DFT-r2SCAN run on orthorhombic Ba2CuF6 (Cmce, no. 64) finished: heat of formation = -3.4 eV atom⁻¹
DFT-r2SCAN run on MgAu5Ga (P4/mmm) finished: Im ε_inter at ħω = 0.5 eV = 69, Im ε_inter at ħω = 0.75 eV = 43, Im ε_inter at ħω = 1 eV = 21, Im ε_inter at ħω = 1.25 eV = 22, Im ε_inter at ħω = 1.5 eV = 18, Im ε_inter at ħω = 2 eV = 9.9